Computed values

Compound; Symmetry; System; Theory; Remark; Result
inverse perovskite Ca3NTl; -; Cd-for-Ca substitution, 1 out of 24; DFT (PBEsol); doubtful; DOS within ~0.4 eV of EF 0.659 states/eV per atom
IrNbTa2; P4_2/mmc, no. 131; neutral antisite Ta on the Ir sublattice, cell size N_atoms = 32; SOGGA; -; DOS within ~0.4 eV of EF 0.655 states/eV per atom
Ir2ZnAl; Fm-3m; (110) surface, 8.5 Å film; WC; -; computed energy gap 0.00 eV
FeNb2NiSn2; I-42d, no. 122; -; hybrid DFT (HSE06); -; formation energy from the elements -0.11 eV/atom
Ag2CaGa2; P4/nmm, no. 129; neutral N interstitial defect, cell size N_atoms = 30; DFT (PBEsol); -; DOS within ~0.4 eV of EF 0.396 states/eV per atom
Ca6NiAs2; P-62m; neutral As vacancy, 27-atom cell; PBEsol+DMFT; -; "largest persistent d-electron local moment in the paramagnet 0.022 μB; largest instantaneous d-shell magnetic moment 0.885 μB"
Ga2Al2AsSb3; Pm; Te substituting for As (next to 1 Al and 3 Ga), 1 in 4; WC; doubtful: it includes the strain energy of another functional's geometry; ΔE_sub 0.55 eV
Zr3Ir2NiZnAl2; Amm2; (010) surface, 18.3 Å film; hybrid DFT (HSE06); -; vacuum work function 3.97 eV
Al3V2; -; slab model of the (100) surface, thickness ≈ 9 Å, indexed as {310} in the underlying cubic cell, In substituted for the outermost Al; DFT (PBEsol); -; vacuum work function 4.12 eV
Cu4Si2Ti3(10-10) surface; P-62m, no. 189; film thickness 15.7 Å; DFT (PBEsol); -; vacuum work function 3.73 eV
FeNi2; P-3m1, no. 164; -; DFT (PBEsol); -; "DOS within ~0.4 eV of EF 1.107 states/eV per atom; spin polarization around the Fermi energy -39.73 %; highest spin moment of any atom 2.488 μB"
ZnTe; F-43m; Mo substituting for Zn, 1 in 16; DFT-LDA; doubtful: it includes the strain energy of another functional's geometry; ΔE_sub 3.81 eV
Ta3NbW2Ru2; Pmm2; -; DFT (r2SCAN); -; "a 3.191 angstrom; unit-cell parameter b 6.384 angstrom; c 6.395 angstrom"
ordered Ge0.75Si0.25; Pmm2, no. 25; -; DFT (PBEsol); -; average volume per atom 22.0 Å^3/atom
A15 Nb3Ge; Pm-3n; Fe substituting for Nb, 1 in 24; hybrid DFT (HSE06); -; ΔE_sub 1.68 eV
SSe7Ta2Zr2; Pm, no. 6; short dopant–dopant distance; HSE06+D3(BJ); -; DOS within ~0.4 eV of EF 0.301 states/eV per atom